Computed values

compound & system & theory & remark & E_B(Cr 2p3/2) + Φ(adsorbate-free surface) − E_B(Cr 2p3/2 of Cr bonded to 6 C in gas-phase Cr(CO)6) [eV] \\
\hline
clean NiSi(010) surface (indexed in Pnma with b as the shortest axis) & Cr atom (in C5CrO5; bonded to 5 C, and to Si and Ni of the surface) of reacted Cr(CO)6 (split into C5CrO5 (on Ni and Si) and CO (on Ni)), θ = 0.89 nm⁻² & PBEsol ΔSCF on r2SCAN+rVV10 geometries & not checked against measurements; the thin slab distorts; the surface is metastable, as it has a lower form; other products may be lower; less sure for a transition metal in a compound & -2.39 \\